According to r2SCAN meta-GGA, the point defect Cu<sub>i</sub> in tungsten disilicide (I4/mmm) has a partial charge on copper from Bader analysis of -1.93 e, a μ(Cu) of 0.0 μ_B, an Ω<sub>rel</sub> of 16.5 Å3, a nearest Cu–Si separation of 2.09 angstrom and a nearest Cu–W separation of 2.58 angstrom.
According to r2SCAN (VASP), interstitial Cu at the coherent twin boundary on (111) in Ge (Fd-3m) (charge +1) has a net atomic charge of Cu from Bader analysis, lowest-energy site in the fault of 0.1 e, a minimum Cu–Ge separation for the most stable site within the fault of 2.448 angstrom, a net atomic charge of Cu from Bader analysis, far from the fault of 0.1 e and a d<sub>min</sub>(Cu–Ge) far from the fault of 2.447 angstrom.
According to r2SCAN meta-GGA, an extra Cu atom in borosilicate glass with four B to 15 Si (charge +2, mean over cells' lowest sites) (remark: the glass is a bond-switching model) has an atoms-in-molecules (AIM) charge on Cu of 1.27 e and a total magnetic moment of 1 μ_B.
According to r2SCAN meta-GGA, an extra Cu atom in amorphous SiBCN with 8% H (charge +1, mean over cells) (remark: the glass is a bond-switching model) has a Q<sub>Bader</sub>(Cu) at the saddle point of the migration path of 0.63 e, a total magnetic moment at the transition state of migration of 0 μ_B, a distance from Cu to its nearest atom at the transition state of migration of 2.02 angstrom and a transition-state strain energy of the glass matrix for migration of -0.22 eV.
At the r2SCAN meta-GGA level, vacancy-mediated migration of copper in Nb<sub>4</sub>N<sub>3</sub> (I4/mmm) (on the Nb sublattice, in a pair with one Nb vacancy) shows a net atomic charge of Cu from Bader analysis, lowest-energy state of -0.03 e, a magnetic moment of Cu in the lowest-energy state of 0.0 μ_B, a relaxation volume in the lowest-energy state of -4.0 Å3, a minimum Cu-N distance in the ground state of 2.36 angstrom and a minimum Cu-Nb distance in the ground state of 2.67 angstrom.
According to r2SCAN on r2SCAN+rVV10 geometries, a surface Cu atom (bonded to 9 Cu, and to O of the adsorbate; 0.1 Å above the adsorbate-free surface's top heavy atom) beside the adsorbed product of the step MoO2Cl* → MoO2* + Cl* (earlier: MoO2Cl2 dissociates at its bond to Cl) on clean Cu(111) (areal coverage of 1.14 per square nanometer) (remark: the product may have lower forms) has an atoms-in-molecules (AIM) charge on Cu in the ground state of 0.19 e and a q<sub>Bader</sub>(Cu) with the core hole (hole charge included) of 0.69 e.
At the r2SCAN meta-GGA level, an extra Cu atom in amorphous SiO2 of low density (charge +1, mean over cells' lowest sites) (remark: the glass is a bond-switching model) shows an atoms-in-molecules (AIM) charge on Cu of 0.74 e and a total magnetic moment of 0 μ_B.
At the r2SCAN meta-GGA level, Cu on W's site in amorphous Ni55W45 (mean over sites) (remark: a learned potential made the glass) shows an atoms-in-molecules (AIM) charge on Cu of -0.21 e, a V<sub>B</sub>(Cu) of 11.9 Å3, a Cu magmom of 0.0 μ_B and a distance between Cu and the closest atom of 2.42 angstrom.
At the rev-vdW-DF2 level, single Cu atom on freestanding 1H-TaS<sub>2</sub> monolayer with one S vacancy in the top S layer (initial adsorption site, atom arriving from below) shows an atoms-in-molecules (AIM) charge on Cu of 0.41 e, a Hirshfeld spin moment of Cu of 0.00 μ_B, a total magnetic moment of 0 μ_B, a minimum Cu–S separation of 2.20 angstrom and a minimum Cu–Ta separation of 2.79 angstrom.
At the r2SCAN meta-GGA level, vacancy-mediated migration of copper in tungsten carbide (P-6m2) (on the W sublattice, in a pair with one W vacancy) shows a net atomic charge of Cu from Bader analysis, lowest-energy state of 0.54 e, a magnetic moment of Cu in the lowest-energy state of 0.0 μ_B, a relaxation volume in the lowest-energy state of -2.2 Å3 and a minimum Cu-C distance in the ground state of 2.08 angstrom.
At the GGA-PBEsol level, cleavage along a (110) plane doped with Cu at Fe sites in iron (Im-3m) (Cu coverage 4.55 atoms nm⁻² or 1 per 4 primitive 1×1 cells of the plane, no net cell charge, cut through a 1.97 Å interlayer gap, Cu embedded in the bulk before separation) shows a partial charge on copper from Bader analysis of -0.24 e, a nearest Cu–Fe separation of 2.415 angstrom, a μ(Cu) of 0.10 μ_B and an out-of-plane expansion at the sheet of 0.03 angstrom.
At the r2SCAN (VASP) level, interstitial Cu at the single Shockley stacking fault (3,1) on (0001) in SiC (P63mc) (4H polytype, Zhdanov numbers counted towards the Si face, charge +1) shows a Bader charge of Cu at the lowest-energy site in or adjacent to the fault of 0.3 e, a d<sub>min</sub>(Cu–C) at the lowest-energy site in or beside the fault of 1.963 angstrom, a net atomic charge of Cu from Bader analysis, far from the fault of 0.3 e and a d<sub>min</sub>(Cu–C) far from the fault of 1.963 angstrom.
At the r2SCAN meta-GGA level, interstitial Cu in amorphous Ta<sub>2</sub>O<sub>5</sub> (q = +1, mean over supercells) (remark: a learned potential made the glass) shows a Bader charge on the copper (Cu) atom before migration of 0.81 e, an initial-state total magnetic moment for migration of 0 μ_B, a Cu nearest-neighbor distance before migration of 1.88 angstrom and a strain energy of the amorphous host at the initial state of the hop of 0.56 eV.
At the r2SCAN meta-GGA level, interstitial Cu in amorphous Ti<sub>47</sub>N<sub>33</sub>O<sub>20</sub> (relaxed from the largest voids, site-averaged) (remark: a learned potential made the glass) shows an electrons lost by Cu at the lowest-barrier hop's transition state (Bader analysis) of 0.45 e, an atomic volume of Cu from Bader analysis, saddle point of the easiest hop of 12.2 Å3, a magnetic moment of Cu at the easiest hop's saddle of 0.0 μ_B and a nearest-neighbor distance of Cu at the saddle point of the lowest-barrier hop of 1.95 angstrom.
According to r2SCAN meta-GGA, an extra Cu atom in amorphous Si4O5N2 (charge -1, mean over cells' lowest sites) (remark: a learned potential made the glass) has an atoms-in-molecules (AIM) charge on Cu of 0.32 e and a total magnetic moment of 0 μ_B.
At the r2SCAN meta-GGA level, a substitutional Cu impurity at the B site in hexagonal TiB₂ (P6/mmm) shows a partial charge on copper from Bader analysis of -0.85 e, a μ(Cu) of 0.0 μ_B, an Ω<sub>rel</sub> of 9.2 Å3, a nearest Cu–B separation of 1.89 angstrom and a nearest Cu–Ti separation of 2.44 angstrom.
According to r2SCAN meta-GGA, interstitial Cu in amorphous MoN (relaxed from the largest voids, site-averaged) (remark: a learned potential made the glass) has a Bader charge of Cu at its equilibrium site of 0.46 e, a Bader volume of Cu at its equilibrium site of 11.1 Å3, a local moment on the Cu atom at its resting site of 0.0 μ_B and a separation of the copper atom from its closest neighbor in the relaxed state of 1.98 angstrom.
At the r2SCAN meta-GGA level, an extra Cu atom in hydrogenated amorphous silicon carbonitride (SiCN:H) with 21% H (charge -1, mean over cells' lowest sites) (remark: the glass is a bond-switching model; the guest binds to a flaw of the glass in some cells) shows an atoms-in-molecules (AIM) charge on Cu of 0.16 e and a total magnetic moment of 0 μ_B.
According to r2SCAN meta-GGA, Cu migration by the vacancy mechanism in HfB2 (P6/mmm) (on Hf's site, paired with a vacancy of Hf) has a net atomic charge of Cu from Bader analysis, lowest-energy state of 0.35 e, a magnetic moment of Cu in the lowest-energy state of 0.0 μ_B, a relaxation volume in the lowest-energy state of -3.4 Å3 and a minimum Cu-B distance in the ground state of 2.12 angstrom.
According to r2SCAN meta-GGA, interstitial Cu in amorphous W<sub>64</sub>B<sub>20</sub>N<sub>16</sub> (relaxed from the largest voids, site-averaged) (remark: a learned potential made the glass) has an electrons lost by Cu at the lowest-barrier hop's transition state (Bader analysis) of 0.06 e, an atomic volume of Cu from Bader analysis, saddle point of the easiest hop of 11.1 Å3, a magnetic moment of Cu at the easiest hop's saddle of 0.0 μ_B and a nearest-neighbor distance of Cu at the saddle point of the lowest-barrier hop of 1.90 angstrom.
At the r2SCAN meta-GGA level, the point defect Cu<sub>Ta</sub> in Ta<sub>5</sub>N<sub>6</sub> (P6<sub>3</sub>/mcm) (most favorable crystallographically distinct site) shows a partial charge on copper from Bader analysis of 0.79 e, a μ(Cu) of 0.0 μ_B, an Ω<sub>rel</sub> of -0.7 Å3, a nearest Cu–N separation of 2.18 angstrom and a nearest Cu–Ta separation of 2.79 angstrom.
At the r2SCAN meta-GGA level, interstitial Cu in amorphous HfAl<sub>2</sub>O<sub>5</sub> (for q = +2, averaged over cells with only the lowest-energy site of each counted) (remark: a learned potential made the glass) shows an atoms-in-molecules (AIM) charge on Cu of 1.13 e and a total magnetic moment of 1 μ_B.
According to r2SCAN meta-GGA, the N<sub>O</sub>–Cu<sub>i</sub> pair in low quartz (silica) (charge 0, atom: Cu with 1 N at 1.84 Å and 1 O at 1.91 Å, part of the defect) has a QTAIM atomic charge of Cu in the ground state of 0.60 e.
According to r2SCAN meta-GGA, interstitial Cu in amorphous ZnSnO<sub>3</sub> (for q = -1, averaged over cells with only the lowest-energy site of each counted) (remark: a learned potential made the glass; charge or spin leaves the guest in some cells) has an atoms-in-molecules (AIM) charge on Cu of 0.66 e and a total magnetic moment of 0 μ_B.